DFT results

According to HSE06 on r2SCAN+rVV10 geometries, 1L-Al2O3 (α-In2Se3 type) (polar initial geometry, 4-coordinated metal lower and 6-coordinated metal upper, then relaxed) (remark: not checked against measurements; another form is lower than the polar one; the conduction edge is a shallow state that may depend on the vacuum's width) has a Γ-valley conduction band edge E_c relative to the vacuum level on the upper side of -5.846 eV.
At the HSE06 on r2SCAN+rVV10 geometries level, a 5-layer stack of MoSe2 in AbA BcB CaC BcB AbA stacking (sites lettered from the bottom, anions in capitals) (remark: not checked against measurements) shows a conduction band minimum at 0.56 of the way along Γ–K relative to the top vacuum level of -3.854 eV, a wavefunction weight on layer 1 from the bottom at the conduction band edge E_c of 13 %, a wavefunction weight on layer 2 from the bottom at the conduction band edge E_c of 25 %, a wavefunction weight on layer 3 from the bottom at the conduction band edge E_c of 25 %, a wavefunction weight on layer 4 from the bottom at the conduction band edge E_c of 25 % and a wavefunction weight on layer 5 from the bottom at the conduction band edge E_c of 13 %.